Simulation summary

| compound | space group | method | energy of formation [eV per atom] |
|---|---|---|---|
| GaB2N2P | I-4m2 | vdW-DF2 | -0.23 |
| tetragonal HfZrMoCu | #99 | DFT-r2SCAN | -0.11 |